{"compound": "reactant complex (RC) for the ligand-exchange reaction Co(CH2CHCH2)(CO)3 + AlI3 → CoI(CO)3 + Al(CH2CHCH2)I2 in the gas phase", "system": "spin singlet", "method": "ωB97X-D3(BJ)", "Al-C distance (bond that the reaction forms) [Å]": 2.98, "Al-C Mayer bond order (bond that the reaction forms)": 0.07}
{"compound": "the transition state of the gas-phase ligand exchange AlH(CH3)2 + BBr3 → AlH(CH3)Br + BBr2CH3", "system": "singlet path", "method": "ωB97X-D3(BJ)", "Al-C distance (breaking bond) [Å]": 2.00, "Al-C Mayer bond order (breaking bond)": 0.90, "B-Br distance (breaking bond) [Å]": 1.97, "B-Br Mayer bond order (breaking bond)": 1.07, "Al-Br distance (forming bond) [Å]": 2.61, "Al-Br Mayer bond order (forming bond)": 0.37}